First-principles data

compound	space group	functional	result
BaSrSi2O6	P21	r²SCAN with spin-orbit coupling, ΔSCF scaled to measurement	E_abs(Pb²⁺, A band) 4.91 eV
thallium cadmium chloride (TlCdCl₃)	Cmcm, No. 63	r²SCAN+rVV10	magnetization M 0.00 μB/atom